| formula | symmetry | theory | distance to the next valence band [eV] |
|---|---|---|---|
| ordered CdSn₀.₅Ge₀.₅P₂ | I4̄, no. 82 | r2SCAN meta-GGA | 0.06 |
| Na8CeSi6O18 | R-3m | r2SCAN meta-GGA | 0.00 |
| Tl₂SnS₃ | C2/m, no. 12 | r²SCAN+rVV10 | 0.51 |
| (CNS₃Br)(AsF₆) | P1̄, no. 2 | r²SCAN+rVV10 | 0.85 |
| Li₃PaBr₈ | R3̄m, no. 166 | r²SCAN+rVV10 | 0.01 |
| C₁₂H₁₁NO₂S | P1̄, no. 2 | r²SCAN+rVV10 | 0.11 |
| Na4PmTm3Te8 | R-3m | r²SCAN+rVV10 | 0.00 |
| MgZn3(CO3)4 | R-3 | r2SCAN meta-GGA | 0.03 |
| C₁₄H₉Cl₂N | P1̄, no. 2 | r²SCAN+rVV10 | 0.17 |
| PtScF₇ | P2₁/c, no. 14 | r2SCAN meta-GGA | 0.00 |
| CaPtO₃ | R3̄, no. 148 | r2SCAN meta-GGA | 0.13 |
| Rb2Ag2BaCl6 | C2/m | r²SCAN+rVV10 | 0.10 |